Computed values

In_6 cluster on low-cristobalite SiO2(101) with 4.9 single silanol groups per square nanometre (lowest-energy flat-lying configuration) was studied in r2SCAN+rVV10 (remark: the flat form isn't level), where its shortest In-In distance in the cluster equals 2.80 Å, its closest contact with a surface O atom equals 2.54 Å, its cluster net charge from Bader analysis equals 0.27 e, its Hirshfeld-partitioned net spin moment on the supported cluster equals 0.0 μ_B and its adhesion energy of the cluster to the support, without cluster relaxation energy (positive = attractive) equals 1.22 eV.
Within r2SCAN+rVV10, adsorbed In cluster of size n = 5 on an isolated MoS2 monolayer with a 1/16 fraction of S vacancies in its top S plane (lowest-energy flat-lying configuration) (remark: the flat form isn't level) is found to have a shortest In-In distance in the cluster of 3.06 Å, a closest contact with a surface S atom of 2.77 Å, a cluster net charge from Bader analysis of 1.42 e, a Hirshfeld-partitioned net spin moment on the supported cluster of 0.8 μ_B and an adhesion energy of the cluster to the support, without cluster relaxation energy (positive = attractive) of 4.67 eV.
Within r2SCAN+rVV10, In_6 supported on Si(100)(2×1)-H, two H per dimer (one on each dimer atom) (lowest-energy 3D or upright configuration) is found to have a shortest In-In distance in the cluster of 2.89 Å, a closest contact with a surface H atom of 2.51 Å, a cluster net charge from Bader analysis of 0.38 e, a Hirshfeld-partitioned net spin moment on the supported cluster of 0.0 μ_B and an adhesion energy of the cluster to the support, without cluster relaxation energy (positive = attractive) of 1.39 eV.
Within r2SCAN+rVV10, In4 cluster on Cu(100) (lowest-energy flat-lying configuration) is found to have a shortest In-In distance in the cluster of 3.43 Å, a closest contact with a surface Cu atom of 2.69 Å, a cluster net charge from Bader analysis of 0.98 e, a Hirshfeld-partitioned net spin moment on the supported cluster of 0.0 μ_B and an adhesion energy of the cluster to the support, without cluster relaxation energy (positive = attractive) of 8.48 eV.
an adsorbed indium cluster of 5 atoms on graphene (lowest-energy 3D or upright configuration) was studied in r2SCAN+rVV10, where its shortest In-In distance in the cluster equals 2.84 Å, its closest contact with a surface C atom equals 3.40 Å, its cluster net charge from Bader analysis equals 0.23 e, its Hirshfeld-partitioned net spin moment on the supported cluster equals 0.8 μ_B and its adhesion energy of the cluster to the support, without cluster relaxation energy (positive = attractive) equals 0.81 eV.
a 4-atom In cluster on Ru(0001) (lowest flat-lying form) was studied in r2SCAN+rVV10 (remark: the program warned about an electronic state), where its shortest In-In distance in the cluster equals 3.02 Å, its closest contact with a surface Ru atom equals 2.72 Å, its cluster net charge from Bader analysis equals 1.02 e, its Hirshfeld-partitioned net spin moment on the supported cluster equals 0.0 μ_B and its adhesion energy of the cluster to the support, without cluster relaxation energy (positive = attractive) equals 9.57 eV.
a 5-atom In cluster on W(110) (lowest flat-lying form) was studied in r2SCAN+rVV10, where its shortest In-In distance in the cluster equals 2.93 Å, its closest contact with a surface W atom equals 2.79 Å, its cluster net charge from Bader analysis equals 0.16 e, its Hirshfeld-partitioned net spin moment on the supported cluster equals 0.0 μ_B and its adhesion energy of the cluster to the support, without cluster relaxation energy (positive = attractive) equals 11.11 eV.
Within r2SCAN+rVV10, In2 cluster on Ta(110) (lowest-energy flat-lying configuration) is found to have a shortest In-In distance in the cluster of 2.99 Å, a closest contact with a surface Ta atom of 2.88 Å, a cluster net charge from Bader analysis of -0.29 e, a Hirshfeld-partitioned net spin moment on the supported cluster of 0.0 μ_B and an adhesion energy of the cluster to the support, without cluster relaxation energy (positive = attractive) of 5.10 eV.